DFT results

[hybrid DFT (HSE06)] RbTlS [C2/m], neutral Rb vacancy, 36-atom cell, from the pure elements (remark: doubtful: it includes the strain energy of another functional's geometry): defect formation energy = 2.62 eV
[PET-OMat-S (machine-learned potential)] Ga2 V1 Zn1 [#119]: Hill-averaged shear modulus GH = 67.53 GPa, E_Hill = 166.8 GPa, elastic stiffness c11 = 178.6 GPa, elastic stiffness c12 = 114.8 GPa, elastic stiffness c13 = 47.48 GPa, elastic stiffness c33 = 177.9 GPa
[DFT (r2SCAN)] B1 Ba1 P1 Ru2 [#107]: unit-cell edge length a = 4.038 Å, c-axis lattice parameter = 11.55 Å
[HSE12s] As2 In7 Sb5 [#1] (remark: doubtful: the step to a band edge, which was taken from another method's bands, may not hold here): calculated energy gap between occupied and unoccupied states = 0.145 eV
[DFT-PBEsol] CoNi3 [R-3m], (11-20) surface, 4.9 Å film: magnetic moment per atom = 0.97 μ_B/atom
[MACE-MPA-0 (machine-learned potential)] Ca2 Ge1 Te3 [#71]: cell volume per atom = 31.2 Å³ per atom
[hybrid DFT (HSE06)] Br5 Cs2 Mo1 O1 [#107], substitutional N on the O site, 1 in 4: calculated energy gap between occupied and unoccupied states = 1.633 eV, total spin moment ms of the cell = 3 μ_B, highest spin moment of any atom = 0.480 μ_B
[PBEsol+D3(BJ)] Bi3PS3 [P21/m] (remark: doubtful: it includes the strain energy of another functional's geometry): E_f = -0.30 eV per atom
[MS1] Al4 Co1 Rh3 [#123], substitutional Pb on the Al site (8-fold site), 1 in 16 (remark: doubtful): total spin moment ms of the cell = 3.727 μ_B
[r2SCAN+D3(BJ)] Sb2Se2Te [R-3m]: unit-cell edge length a = 4.114 Å, c-axis lattice parameter = 29.47 Å; vs experiment: a = 4.105 Å (tetradymite type)
[DFT-PBEsol] TaSiGe [P3112]: cell volume per atom = 15.0 Å³ per atom
[PET-OMat-S (machine-learned potential)] RbScS2 [R-3m], (11-20) surface, 11.4 Å film: surface energy σ = 0.40 J m-2